{"compound": "bare Ru(0001)", "system": "reaction Ru(PhEt)(Et-chd) → Ru(PhEt)* + Et-chd* (Ru(PhEt)(Et-chd) = (1-ethyl-1,4-cyclohexadiene)(ethylbenzene)ruthenium) at a full inhibitor layer of bis(dimethylamino)dimethylsilane (bound by SiMe2(NMe2)2 → SiC6H17N2* + ½ H2; 1.9 per nm²), less one molecule per cell,, 1.57 nm² cell, gas at 10 Pa", "method": "transition-state theory on rev-vdW-DF2//r²SCAN+rVV10", "remark": "not checked against measurements; a by-product's leaving isn't counted; its electronic state is in doubt; the product can fall back, so it assumes a further step that takes 1 s; with estimated vibrations", "log10 of the net rate per site in s⁻¹ at 150 °C, ignoring competing reactions": -0.8, "log10 of the net rate per site in s⁻¹ at 250 °C, ignoring competing reactions": -1.8, "log10 of the net rate per site in s⁻¹ at 350 °C, ignoring competing reactions": -3.8}
{"compound": "amorphous SiO2 with 4.1 OH per nm²", "system": "reaction SiMe(NMe2)3 → SiC7H21N3(H)* (in which the surface's O-H bond parts, with what it took from the surface in brackets; SiMe(NMe2)3 = tris(dimethylamino)(methyl)silane), 1.45 nm² cell, gas at 10 Pa", "method": "transition-state theory on ωB97M-V//r²SCAN+rVV10", "remark": "r2SCAN+rVV10 missed its lab check on sticking probabilities; one patch of a glass that a learned potential made; the adsorbed and transition states count from slightly different forms of the surface; the product can fall back, so it assumes a further step that takes 1 s; the reference surface relaxed to a lower form; the slab has a lower form", "log10 of the net rate per site in s⁻¹ at 150 °C, ignoring competing reactions": -0.3, "log10 of the net rate per site in s⁻¹ at 250 °C, ignoring competing reactions": -3.2, "log10 of the net rate per site in s⁻¹ at 350 °C, ignoring competing reactions": -5.1, "log10 of the net rate per site in s⁻¹ at 450 °C, ignoring competing reactions": -6.6}
{"compound": "a-Si3N4 surface bearing 4.3 NH2 groups and 4.3 NH groups per nm²", "system": "reaction N-H* + Ti(NMe2)4 → N-Ti(NMe2)3* + HNMe2 (Ti(NMe2)4 = tetrakis(dimethylamido)titanium) at a full inhibitor layer of acetylacetone (enol) (bound by Hacac + NH2* → C5H7O2* + NH3; 3.4 per nm²), 1.16 nm² supercell, gas pressure 10 Pa", "method": "transition-state theory on r²SCAN+rVV10", "remark": "not checked against measurements; from a constrained structure, not a true saddle; its edge-sharing tetrahedra may be unusually reactive; one patch of a glass that a learned potential made; the final products' energy is unknown; the slab has a lower form; with estimated vibrations", "log10 of the net rate per site in s⁻¹ at 150 °C, ignoring competing reactions": -78.2, "log10 of the net rate per site in s⁻¹ at 250 °C, ignoring competing reactions": -64.0, "log10 of the net rate per site in s⁻¹ at 350 °C, ignoring competing reactions": -54.4}
{"compound": "amorphous HfO2 with 6.7 OH/nm²", "system": "reaction iPrOH → OiPr* + H* (by O-H scission; iPrOH = isopropanol), 1.19 nm² supercell, gas pressure 10 Pa", "method": "transition-state theory on ωB97M-V//r²SCAN+rVV10", "remark": "r2SCAN+rVV10 missed its lab check on sticking probabilities; one patch of a glass that a learned potential made; the product can fall back, so it assumes a further step that takes 1 s; with estimated vibrations", "log10 of the net rate per site in s⁻¹ at 150 °C, ignoring competing reactions": -1.7, "log10 of the net rate per site in s⁻¹ at 250 °C, ignoring competing reactions": -2.7, "log10 of the net rate per site in s⁻¹ at 350 °C, ignoring competing reactions": -4.4, "log10 of the net rate per site in s⁻¹ at 450 °C, ignoring competing reactions": -5.6}